{"formula": "R-Nb2O5", "sg": "C2/m", "xc": "DFT (PBEsol)", "a-axis length [Å]": 12.87, "cell length b [Å]": 3.818, "cell parameter along the c axis [Å]": 3.949, "crystal density [g/cm³]": 4.548, "mean nearest-neighbour distance [Å]": 1.861, "angle between the a and c axes of the conventional cell [°]": 90.66, "experiment": "Nb2O5 (phase not stated): density 4.55 g/cm³"}
{"formula": "tetragonal MoWO6", "sg": "P4/mmm, No. 123", "xc": "DFT (PBEsol)", "a-axis length [Å]": 3.800, "cell parameter along the c axis [Å]": 7.598, "crystal density [g/cm³]": 5.689, "mean nearest-neighbour distance [Å]": 1.898}